DFT results

With DFT-r2SCAN, we obtain for Sn2GeSiO8 (Imm2) a mh* (harmonic average over directions) of 1.393 m_0.
With DFT-PBEsol, we obtain for trigonal HgZnTe₂ (P3m1, No. 156) (under uniaxial strain of +1.5% in the [0001] direction) (remark: without LO-TO splitting) a highest Γ-point phonon frequency of 168 cm⁻¹.